Simulation summary

With DFT (r2SCAN), we obtain for ordered Hg0.2Zn0.8S0.6Se0.4 in Imm2 a computed smallest direct gap of 1.415 eV.
Calculations on the (010) surface of YSc5P6 in C2/m (5.6 Å film) with hybrid DFT (HSE06) (remark: doubtful) yield an electron affinity of 4.3 eV.
Calculations on the (001) face of RhCa3Sr in P-1 (7.0 Å thin film) with r²SCAN+SOC yield a surface energy of 0.5 J/m².
Calculations on the (11-20) surface of Cr2MoVN4 in P-6m2 (4.1 Å film) with DFT (r2SCAN) (remark: doubtful: the run may have ended in a false, metastable or unconverged electronic or spin state) yield a surface energy of 2.6 J/m².
Calculations on the (001) face of CoHfSi2 in Cmcm (7.8 Å thin film) with DFT (r2SCAN) yield a work function of 4.4 eV.
Calculations on the (001) face of InPd2 in Pnma (16.5 Å thin film) with hybrid DFT (HSE06) yield a computed band gap of 0.0 eV.
Calculations on As replacing Se (site 2 of 4) in WTa2Se4Te2 in P3m1 (site fraction 1/16) with r²SCAN+rVV10 (remark: doubtful: the cell's symmetry or starting geometry may have kept it from a lower structure) yield a density of states within about 0.4 eV of the Fermi level of 0.541 states/eV per atom.
With MACE-MPA-0 (machine-learned potential), we obtain for vanadium replacing Cr (site 2 of 2) in CrTiN2 in P-3m1 (site fraction 1/12) (remark: not the ground state) a substitution energy of -1.2 eV.
With optPBE-vdW, we obtain for Sn replacing In (site 3 of 5) in ordered InP0.4Sb0.6 in Cm (site fraction 1/15) (remark: doubtful) a substitution energy of 0.7 eV.
With HSEsol, we obtain for the (11-20) surface of Co3PtNi2 in P3m1 (3.8 Å film) a computed band gap of 0.0 eV.
Calculations on the (11-20) surface of Zr3NbAl2C2 in P3m1 (4.8 Å film) with hybrid DFT (HSE06) yield a work function of 3.5 eV.
With DFT (r2SCAN), we obtain for the (11-20) face of NiCo3Ru2 in P3m1 (5.2 Å thin film) a density of states within about 0.2 eV of the Fermi level of 1.126 states/eV per atom, a spin polarisation near the Fermi level of -26.54 % and a largest spin moment on one atom of 2.063 μB.